Computed values

crystal  space group  theory  result
NaTl2UCl6  C2/m  r²SCAN+U  Tl 6s electron count per atom (filled states) 2.0; barycentre of the filled part of the Tl 6s band referenced to the valence band edge Ev -5.52 eV; Tl 6p electron count per atom (filled states) 0.6; U 6d electron count per atom (filled states) 1.7; U 5f electron count per atom (filled states) 3.2; barycentre of the filled part of the U 5f band referenced to the valence band edge Ev -0.10 eV
LaCuAu4In2  R-3m  r2SCAN  La 5d electron count per atom (filled states) 2.1; band center ε_5d − EF of occupied La states -2.50 eV; La 4f electron count per atom (filled states) 0.2; band center ε_4f − EF of occupied La states -2.09 eV; Cu 3d electron count per atom (filled states) 9.8; band center ε_3d − EF of occupied Cu states -2.40 eV
La2Ir3CuP4  P-4m2  r2SCAN  B0 162 GPa
SrNiPdZn  R3m  r2SCAN  Ni 3d electron count per atom (filled states) 9.1; band center ε_3d − EF of occupied Ni states -1.26 eV; Pd 4d electron count per atom (filled states) 9.6; band center ε_4d − EF of occupied Pd states -3.19 eV; Zn 3d electron count per atom (filled states) 10; band center ε_3d − EF of occupied Zn states -7.19 eV